Compound	System	Functional	Remark	Nuclear quadrupole coupling constant C_Q of ¹⁷O [MHz]
amorphous InGaZnO4 (a-InGaZnO4)	O atom (bonded to 3 Ga; 2.80 Å from the defect) at an O vacancy holding one H (charge +1; as H on metal; the missing O was bonded to 2 In, 1 Ga and 1 Zn; nearest metals Ga at 1.7 Å, In at 2.4 Å, Zn at 2.6 Å, In at 2.8 Å and Zn at 3.2 Å)	HSE06 on r²SCAN geometries	such values missed their lab check; a learned potential made the glass	5.42